Computed values

magnesium tellurite (MgTeO3) (space group R-3, #148) was studied in r2SCAN, where its electronic permittivity by r2SCAN equals 3.27. RaSrMo2O8 (space group P-3m1, #164) was studied in HSE06, where its formation energy equals -2.51 eV per atom. In experiments on AuCl (orthorhombic), the density is 7.6 g/cm³ (298 K). Within r2SCAN+D4, aurous chloride (AuCl) (space group Ibam, #72) is found to have a density of 7.66 g/cm³ and an energy above competing phases of 41 meV/atom. Within PBE, SrSn (space group Cmcm, #63) is found to have a formation energy of -0.68 eV per atom.